Simulation summary

## Ti₃IrC (Imma)
r2SCAN results
absorptive part of the interband relative permittivity at 0.5 eV: 40
absorptive part of the interband relative permittivity at 0.75 eV: 24
absorptive part of the interband relative permittivity at 1 eV: 27
absorptive part of the interband relative permittivity at 1.25 eV: 32
absorptive part of the interband relative permittivity at 1.5 eV: 24
absorptive part of the interband relative permittivity at 2 eV: 19

## Ga₃Sn₄ (C2/m)
r2SCAN results
absorptive part of the interband relative permittivity at 0.5 eV: 91
absorptive part of the interband relative permittivity at 0.75 eV: 46
absorptive part of the interband relative permittivity at 1 eV: 62
absorptive part of the interband relative permittivity at 1.25 eV: 65
absorptive part of the interband relative permittivity at 1.5 eV: 37
absorptive part of the interband relative permittivity at 2 eV: 14

## Mg₅NiAu₄ (P4/mmm)
r2SCAN results
absorptive part of the interband relative permittivity at 3 eV: 4.5
absorptive part of the interband relative permittivity at 5 eV: 2.7

## BaMg₂Zn₄Al (R-3m)
r2SCAN results
absorptive part of the interband relative permittivity at 3 eV: 12
absorptive part of the interband relative permittivity at 5 eV: 2.3

## VNiIrGa (I-4m2)
r2SCAN results
absorptive part of the interband relative permittivity at 0.5 eV: 38
absorptive part of the interband relative permittivity at 0.75 eV: 38
absorptive part of the interband relative permittivity at 1 eV: 43
absorptive part of the interband relative permittivity at 1.25 eV: 38
absorptive part of the interband relative permittivity at 1.5 eV: 26
absorptive part of the interband relative permittivity at 2 eV: 26

## Pd₂CuSn (Pmmn)
r2SCAN results
absorptive part of the interband relative permittivity at 3 eV: 8.1
absorptive part of the interband relative permittivity at 5 eV: 6.6

## YMgAgGa (F-43m)
r2SCAN results
absorptive part of the interband relative permittivity at 3 eV: 16
absorptive part of the interband relative permittivity at 5 eV: 5.3

## Ag₈Ga₆Sn (R-3)
r2SCAN results
absorptive part of the interband relative permittivity at 0.5 eV: 152
absorptive part of the interband relative permittivity at 0.75 eV: 88
absorptive part of the interband relative permittivity at 1 eV: 59
absorptive part of the interband relative permittivity at 1.25 eV: 42
absorptive part of the interband relative permittivity at 1.5 eV: 32
absorptive part of the interband relative permittivity at 2 eV: 19

## Ca₄Ga₂Al (R-3m)
r2SCAN results
absorptive part of the interband relative permittivity at 3 eV: 6.9
absorptive part of the interband relative permittivity at 5 eV: 3.9

## InGa₂Ge (R-3m)
r2SCAN results
absorptive part of the interband relative permittivity at 3 eV: 7.6
absorptive part of the interband relative permittivity at 5 eV: 2.5

## In3Te (Pmmn)
r2SCAN+rVV10 results
absorptive part of the interband relative permittivity at 3 eV: 15
absorptive part of the interband relative permittivity at 5 eV: 3.7

## Y₂Pd₃GaAl₄ (P-4m2)
r2SCAN results
absorptive part of the interband relative permittivity at 3 eV: 8.4
absorptive part of the interband relative permittivity at 5 eV: 7.6

## Mg₅Sn₄Bi (P4/mmm)
r2SCAN results
absorptive part of the interband relative permittivity at 3 eV: 17
absorptive part of the interband relative permittivity at 5 eV: 3.0

## hafnium(IV) telluride (P6₃mc)
r2SCAN+rVV10 results
absorptive part of the interband relative permittivity at 0.5 eV: 0.02
absorptive part of the interband relative permittivity at 0.75 eV: 0.15
absorptive part of the interband relative permittivity at 1 eV: 6.6
absorptive part of the interband relative permittivity at 1.25 eV: 12
absorptive part of the interband relative permittivity at 1.5 eV: 28
absorptive part of the interband relative permittivity at 2 eV: 11

## NaPb₂RhO₆ (R3)
r2SCAN results
absorptive part of the interband relative permittivity at 0.5 eV: 10
absorptive part of the interband relative permittivity at 0.75 eV: 9.2
absorptive part of the interband relative permittivity at 1 eV: 8.7
absorptive part of the interband relative permittivity at 1.25 eV: 10
absorptive part of the interband relative permittivity at 1.5 eV: 6.7
absorptive part of the interband relative permittivity at 2 eV: 5.9

## Ba₃MgTe₂O₉ (P-3m1)
r2SCAN results
absorptive part of the interband relative permittivity at 3 eV: 0.68
absorptive part of the interband relative permittivity at 5 eV: 1.3

## CaAuIn (P-6m2)
r2SCAN results
absorptive part of the interband relative permittivity at 0.5 eV: 22
absorptive part of the interband relative permittivity at 0.75 eV: 13
absorptive part of the interband relative permittivity at 1 eV: 12
absorptive part of the interband relative permittivity at 1.25 eV: 24
absorptive part of the interband relative permittivity at 1.5 eV: 24
absorptive part of the interband relative permittivity at 2 eV: 11

## V₂Ru₃ (I4/mmm)
r2SCAN results
absorptive part of the interband relative permittivity at 3 eV: 33
absorptive part of the interband relative permittivity at 5 eV: 11

## LaIrSi (P63/mmc)
r2SCAN results
absorptive part of the interband relative permittivity at 0.5 eV: 48
absorptive part of the interband relative permittivity at 0.75 eV: 51
absorptive part of the interband relative permittivity at 1 eV: 42
absorptive part of the interband relative permittivity at 1.25 eV: 24
absorptive part of the interband relative permittivity at 1.5 eV: 15
absorptive part of the interband relative permittivity at 2 eV: 14

## Y₄AuPTe₂ (P2/m)
r2SCAN+rVV10 results
absorptive part of the interband relative permittivity at 0.5 eV: 47
absorptive part of the interband relative permittivity at 0.75 eV: 28
absorptive part of the interband relative permittivity at 1 eV: 17
absorptive part of the interband relative permittivity at 1.25 eV: 11
absorptive part of the interband relative permittivity at 1.5 eV: 6.8
absorptive part of the interband relative permittivity at 2 eV: 4.3

## Y2Ni5C3 (P4/mbm)
r2SCAN results
absorptive part of the interband relative permittivity at 3 eV: 9.9
absorptive part of the interband relative permittivity at 5 eV: 7.4

## Zr₆Pb₂O (P4/mnc)
r2SCAN results
absorptive part of the interband relative permittivity at 0.5 eV: 55
absorptive part of the interband relative permittivity at 0.75 eV: 59
absorptive part of the interband relative permittivity at 1 eV: 49
absorptive part of the interband relative permittivity at 1.25 eV: 38
absorptive part of the interband relative permittivity at 1.5 eV: 28
absorptive part of the interband relative permittivity at 2 eV: 16

## TiAuIn (P63/mmc)
r2SCAN results
absorptive part of the interband relative permittivity at 3 eV: 14
absorptive part of the interband relative permittivity at 5 eV: 8.5

## Hf₆MnIr₅ (Immm)
r2SCAN results
absorptive part of the interband relative permittivity at 0.5 eV: 95
absorptive part of the interband relative permittivity at 0.75 eV: 73
absorptive part of the interband relative permittivity at 1 eV: 39
absorptive part of the interband relative permittivity at 1.25 eV: 24
absorptive part of the interband relative permittivity at 1.5 eV: 20
absorptive part of the interband relative permittivity at 2 eV: 15

## AgCu₂Se₂ (P-3m1)
r2SCAN+rVV10 results
absorptive part of the interband relative permittivity at 0.5 eV: 27
absorptive part of the interband relative permittivity at 0.75 eV: 14
absorptive part of the interband relative permittivity at 1 eV: 5.9
absorptive part of the interband relative permittivity at 1.25 eV: 4.4
absorptive part of the interband relative permittivity at 1.5 eV: 2.6
absorptive part of the interband relative permittivity at 2 eV: 0.17

## La2Ru (P42/mnm)
r2SCAN results
absorptive part of the interband relative permittivity at 3 eV: 16
absorptive part of the interband relative permittivity at 5 eV: 5.6

## ScCuSn₂ (Cmcm)
r2SCAN results
absorptive part of the interband relative permittivity at 3 eV: 15
absorptive part of the interband relative permittivity at 5 eV: 8.5

## Ca₂In₄Bi₃ (C2/m)
r2SCAN+rVV10 results
absorptive part of the interband relative permittivity at 3 eV: 9.9
absorptive part of the interband relative permittivity at 5 eV: 4.3

## MgZrRh₂ (P4/mmm)
r2SCAN results
absorptive part of the interband relative permittivity at 0.5 eV: 16
absorptive part of the interband relative permittivity at 0.75 eV: 37
absorptive part of the interband relative permittivity at 1 eV: 57
absorptive part of the interband relative permittivity at 1.25 eV: 47
absorptive part of the interband relative permittivity at 1.5 eV: 30
absorptive part of the interband relative permittivity at 2 eV: 20

## Sc₃Zr₂Zn₃ (Immm)
r2SCAN results
absorptive part of the interband relative permittivity at 0.5 eV: 61
absorptive part of the interband relative permittivity at 0.75 eV: 41
absorptive part of the interband relative permittivity at 1 eV: 31
absorptive part of the interband relative permittivity at 1.25 eV: 28
absorptive part of the interband relative permittivity at 1.5 eV: 23
absorptive part of the interband relative permittivity at 2 eV: 21

## TbIr₃B₂ (P6/mmm)
r2SCAN results
absorptive part of the interband relative permittivity at 3 eV: 19
absorptive part of the interband relative permittivity at 5 eV: 11

## triiron tetraselenide (C2/m)
r2SCAN results
absorptive part of the interband relative permittivity at 3 eV: 7.5
absorptive part of the interband relative permittivity at 5 eV: 4.8